crystal; symmetry; case; theory; remark; result
trigonal MoVTe4; P-3m1; neutral Mo antisite on the Te site (Mo_Te) (site 3 of 4), 36 atoms per supercell; rVV10; -; "net spin moment of the cell 3.988 μB; largest spin moment on one atom 1.011 μB"
monoclinic SrP4; P2_1/c; neutral P vacancy (V_P) (4-fold site), 30 atoms per supercell; r2SCAN; -; "net spin moment of the cell 1 μB; largest spin moment on one atom 0.236 μB"
tetragonal Cs2OsCl5Br; I4mm; Br-site I (I_Br), substituted fraction x = 1/4; r2SCAN-L; -; "net spin moment of the cell 8.001 μB; largest spin moment on one atom 1.477 μB"
hexagonal KPbP; P6_3mc; P-site C (C_P), doped with 12.5% carbon; MS-PBEl; -; "net spin moment of the cell 0.997 μB; largest spin moment on one atom 0.276 μB"
monoclinic KLiMgO2; C2/m; neutral Mg vacancy (V_Mg), 30 atoms per supercell; TASK; -; "net spin moment of the cell 2 μB; largest spin moment on one atom 0.577 μB"
cubic AlNbO4; F-43m; neutral Nb vacancy (V_Nb), 24 atoms per supercell; AM05; -; "net spin moment of the cell 5 μB; largest spin moment on one atom 0.933 μB"
tetragonal KBa2BiO; P4/mmm; neutral Bi vacancy (V_Bi), 40 atoms per supercell; r2SCAN+D3(BJ)-ATM; doubtful; "net spin moment of the cell 0.250 μB; largest spin moment on one atom 0.004 μB"
hexagonal ZrFe3Ge2; P6_3/mmc; neutral Fe vacancy (V_Fe) (14-fold site), 36 atoms per supercell; r2SCAN+rVV10; doubtful; net spin moment of the cell 38.49 μB
palmierite-type Ba3Nb2O8; R-3m; Ba-site Cs (Cs_Ba) (4-fold site), substituted fraction x = 1/6; PBEsol; -; "net spin moment of the cell 1 μB; largest spin moment on one atom 0.095 μB"
Li2SnS3; C2/c; neutral Sn vacancy (site 2 of 2), 24-atom cell; r2SCAN; -; "net spin moment of the cell 4 μB; largest spin moment on one atom 0.557 μB"
2H-MoSe2; P63/mmc; Ca substituting for Mo, 12.5% Ca; rVV10; doubtful; net spin moment of the cell 2.062 μB
chalcopyrite AgInS2; I-42d; Rh substituting for Ag, 25% Rh; SCAN+rVV10; -; "net spin moment of the cell 2.029 μB; largest spin moment on one atom 1.413 μB"